| Crystal | Symmetry | Theory | r2SCAN coherence fraction κ_C/(κ_P + κ_C) at 300 K [%] | Anisotropy factor κ_lat(max)/κ_lat(min) at T = 300 K from the BTE with the r2SCAN meta-GGA | Lattice contribution to the thermal conductivity along the least conducting axis at 300 K, calculated by solving the BTE with the r²SCAN functional [W/(m·K)] | Mean relative phonon linewidth at 300 K (r2SCAN) [%] | Average κ_L at 300 K (BTE, r2SCAN) [W/(m·K)] |
|---|---|---|---|---|---|---|---|
| Ba6Sr3Pb3Cu6Sn6Sb2S32 | R3 | Boltzmann equation in r2SCAN | 62 | 1.07 | 0.36 | 6.3 | 0.37 |
| ε-VO(PO4) | Cc | Boltzmann equation in r2SCAN | 7.00 | 2.57 | 3.51 | 1.6 | 5.36 |